Simulation summary

Q: What does CCSD(T)//ωB97X-D3(BJ) give for gaseous SiHI (name: iodosilylene)?
A: The ionisation energy (vertical) is 8.99 eV and the adiabatic IP is 8.77 eV.

Q: What does r2SCAN+rVV10 give for wz-GaN containing compensating V_cation (4.17% of cation sites) and V_N (4.17% of N sites) (unstressed, Ga46N46 simulation cell, collective (uniform) polarization switching through a layered hexagonal intermediate structure)?
A: The volume per cation site (TS) is 22.24 Å³, the c/a ratio at the transition state is 1.417 and the theoretical bandgap (at the transition state) is 0.8 eV.

Task: estimate the CCSD(T)//ωB97X-D3(BJ) result for the gas-phase dissociative ionization e⁻ + C3H6 → allyl⁺ + H + 2 e⁻ (parent molecule: propene, allyl: allyl radical).
Answer: Eth (thermochemical, 0 K) 11.81 eV

Task: estimate the harmonic transition-state theory on optB88-vdW//rev-vdW-DF2 result for the reaction AlI2* + NiCl2* → AlClI2* + NiCl* on the Al/Ni-terminated NiAl(110) surface (remark: the same calculation in rev-vdW-DF2 missed its lab check on barriers; a pose with a barely broken bond is lower; further bonds break past the saddle).
Answer: 300 °C reverse rate constant per site at unit coverages, log10(k/s⁻¹) 8.9

Q: What does PBEsol on r2SCAN geometries give for a single interstitial Cu atom in a-W64B20N16 (initially placed in the largest voids and relaxed, averaged over sites) (remark: not checked against measurements; a learned potential made the glass)?
A: The solution energy relative to bulk Cu is 0.80 eV.

Q: What does r2SCAN+rVV10 give for hexafluorobutadiene adsorbed on amorphous SiO2 with 4.1 OH per nm² (not dissociated, surface concentration 0.69E14 cm-2) (remark: one small patch, and a learned potential made the glass; the surface is metastable, as it has a lower form)?
A: The distortion energy of the surface on adsorption is 0.02 eV, the adsorbate deformation energy is 0.02 eV, the interaction energy of adsorbate and substrate frozen in their adsorbed geometries is -0.78 eV and the change in nonlocal dispersion energy on adsorption is -0.45 eV.

Task: estimate the transition-state theory on rev-vdW-DF2//r2SCAN+rVV10 result for the reaction AlMe3 → AlMe2* + Me* (AlMe3 = trimethylaluminium) at a full inhibitor layer of aniline (bound by aniline → C6H6N* + ½ H2; 1.9 per nm²) on clean (0001) surface of ruthenium (1.57 nm² slab cell, gas phase at 10 Pa) (remark: not checked against measurements; the product can fall back, so it assumes a further step that takes 1 s; with estimated vibrations).
Answer: log10 of the net rate per site in s⁻¹ at 150 °C, for this reaction in the absence of competing ones 2.7, log10 of the net rate per site in s⁻¹ at 250 °C, for this reaction in the absence of competing ones -0.6 and log10 of the net rate per site in s⁻¹ at 350 °C, for this reaction in the absence of competing ones -2.7

Q: What does hybrid DFT (HSE06) give for missing O atom near the interface of a HfO2 film on Si(001) (lower Si(001) face, interface 2 with a-HfO2, site 4.2 Å into the HfO2, bonded to 3 Hf) (remark: one site in one model; this method missed its lab check)?
A: The A_iso(177Hf) of the atom with the highest spin population, q = +1 is 190.2 MHz.

Q: What does hybrid DFT (HSE06) give for wurtzite AlN with In on 4.17% of the cation sites and Lu on 4.17% of the cation sites (stress-free, one quasi-random Al44In2Lu2N48 cell) (remark: the same calculation in r2SCAN+rVV10 missed its lab check)?
A: The electromechanical coupling coefficient k_t² is 7.7 %.

Q: What does optB86b-vdW give for a stack of α-In2Se3 (fourfold side down), α-In2Se3 (fourfold side down) and α-In2Se3 (fourfold side up) (bottom to top) in AbBcA CbBaC AcBbA stacking (stacking sequence read from the bottom up, capital letters denote anions) (remark: not checked against measurements; rough, as the gap is nearly or fully closed)?
A: The VB edge position relative to E_vac on the upper side is -5.177 eV and the E_CBM − E_vac (top side) is -5.233 eV.

Q: What does scalar-relativistic r2SCAN give for the isolated neutral N–Fe diatomic system (lowest-energy state found, separate α and β spatial orbitals)?
A: The number of spin-up minus spin-down electrons with the atoms 0.9 Å apart is 1, the number of spin-up minus spin-down electrons with the atoms 1 Å apart is 1, the number of spin-up minus spin-down electrons with the atoms 1.1 Å apart is 1, the number of spin-up minus spin-down electrons with the atoms 1.2 Å apart is 1, the number of spin-up minus spin-down electrons with the atoms 1.3 Å apart is 3 and the number of spin-up minus spin-down electrons with the atoms 1.4 Å apart is 3.

Task: estimate the transition-state theory on r2SCAN+rVV10 result for the reaction O-[C4H12NSi]* + HfCpCl3 → O-Hf(C5H5)Cl2* + [C4H12NSi]Cl (HfCpCl3 = trichloro(cyclopentadienyl)hafnium) at a full inhibitor layer of bis(dimethylamino)dimethylsilane (bound by SiMe2(NMe2)2 + H* → SiC4H12N* + C2H7N; 1.7 per nm²), less one molecule per cell, on amorphous HfO2 with 6.7 OH per nm² (1.19 nm² cell, gas at 10 Pa) (remark: not checked against measurements; one patch of a glass that a learned potential made; with estimated vibrations).
Answer: lg(A/s⁻¹) for the forward reaction of the adsorbed reactant, T = 250 °C 13.1 and base-10 logarithm of the unimolecular rate constant from the adsorbed state in s⁻¹ at 250 °C -10.5